DFT results

MgCN$_2$(010) slab in Pnma, #62, 8.1 Å thick film by r2SCAN meta-GGA => ionization energy 5.6 eV
TaRh$_2$ in I4$_1$/amd, #141 by r2SCAN meta-GGA => volume 15 Å^3/atom
BaZnBiSb(100) slab in I4/mmm, #139, 11.3 Å thick film by HISS => calculated bandgap 0.0 eV
In$_2$TiO$_3$(100) slab in Pnma, #62, 6.0 Å thick film by HSE06 hybrid DFT => calculated direct band gap 2.933 eV
Ti$_6$C$_3$O$_2$ in C2/m, #12 by AM05 => density of states N(E) averaged over approximately E$_F$ ± 0.4 eV 0.378 states/eV per atom
YRhAl$_5$ in P4/mmm, #123, neutral Va$_{\mathrm{Al}}$ center (12-fold site), 56-atom supercell by r²SCAN+rVV10+SOC => density of states N(E) averaged over approximately E$_F$ ± 0.4 eV 0.271 states/eV per atom
Bi2Sb4O8BrCl in I4/mmm by DFT-LDA (remark: doubtful: it includes the strain energy of another functional's geometry) => enthalpy of formation -1.5 eV/atom
ScPd$_4$As$_2$ in P4$_2$/mnm, #136, P$_{\mathrm{As}}$ center, 1 out of 8 by r²SCAN+SOC => density of states N(E) averaged over approximately E$_F$ ± 0.4 eV 0.541 states/eV per atom
SrCuMnSe$_3$ in Cmcm, #63, neutral Se$_{\mathrm{i}}$ center, 36-atom host supercell, chemical potentials taken from the elemental phases by r2SCAN meta-GGA => defect formation enthalpy ΔH$_f$ 1.4 eV
PbSnSTe in P-1, neutral Te vacancy (next to 2 Pb and 4 Sn), 32-atom cell by SOGGA => calculated largest energy gap near the Fermi level 0.457 eV, calculated HOMO-LUMO gap 0.000 eV
Fe$_3$GaSi$_2$ in P6/mmm, #191, Co$_{\mathrm{Fe}}$ center, with 11.1% cobalt by DFT (PBEsol) => density of states N(E) averaged over approximately E$_F$ ± 0.4 eV 0.655 states/eV per atom, spin polarization near the Fermi level -52.29 %, total spin moment m$_s$ of the cell 10.81 Bohr magnetons, largest local magnetic moment (spin contribution) 1.494 Bohr magnetons
TiNi4Al5 in P4/mmm by DFT (PBEsol) => volume 13 Å^3/atom